First-principles data

Calculations on TaMoN2 (P-3m1) with PBEsol yield a c13 of 207.7 GPa, a c33 of 823.6 GPa and a c44 of 288.1 GPa.
With PBEsol, we obtain for tetragonal Fe2CoNi (P4/mmm, No. 123) a c13 of 178.4 GPa, a c33 of 259.1 GPa, a c44 of 141.2 GPa and a maximum site-projected spin moment of 2.465 μ_B.
With LDA, we obtain for Ga4AlP5 (R3m) a c13 of 44.09 GPa, a c33 of 182.0 GPa and a c44 of 47.66 GPa.
With PBE+D3(BJ), we obtain for rhombohedral BiSbSe2Te (R3m, No. 160) a c13 of 26.32 GPa, a c33 of 47.75 GPa and a c44 of 33.13 GPa.
Calculations on MoSeTe (R3m) with PBE+D3(BJ) yield a c13 of 21.42 GPa, a c33 of 62.18 GPa, a c44 of 24.82 GPa and a Voigt-Reuss-Hill Poisson ratio ν_VRH of 0.215.
Calculations on rhombohedral ScAlO3 (R3c, No. 161) with PBE yield a c13 of 91.12 GPa, a c33 of 249.8 GPa, a c44 of 95.61 GPa, a Voigt-Reuss-Hill Poisson ratio ν_VRH of 0.269, an aggregate compressional wave velocity VP of 8.859 km/s and a transverse wave speed cT in a polycrystalline solid of 4.979 km/s. Experimentally, ScAlO3 (Pnma) has a transverse speed of sound of 4.86 km/s (polycrystal, bulk density 4.15 g/cm3). Experimentally, ScAlO3 (perovskite, Pnma) has a longitudinal speed of sound of 10.08 km/s (isotropic aggregate).
With PBEsol, we obtain for Ga4AlPAs4 (I-4m2) a c13 of 52.51 GPa, a c33 of 113.7 GPa, a c44 of 55.68 GPa, a Voigt-Reuss-Hill Poisson ratio ν_VRH of 0.249, an estimated Vickers hardness (empirical correlation) of 6.656 GPa and an aggregate compressional wave velocity VP of 5.259 km/s.
With PBEsol, we obtain for trigonal Cd6S5Se (P3m1, No. 156) a c13 of 44.02 GPa, a c33 of 92.78 GPa, a c44 of 14.41 GPa and a Voigt-Reuss-Hill Poisson ratio ν_VRH of 0.372.